Task: estimate the RPBE//rev-vdW-DF2 result for adsorbed Ru(CH$_3$)(CO)$_2$ on Ru(0001) (remark: the same calculation in rev-vdW-DF2 missed its lab check).
Answer: formation energy (reference phases: Ru(s), CH$_4$(g), H$_2$O(g), H$_2$(g)) 4.51 eV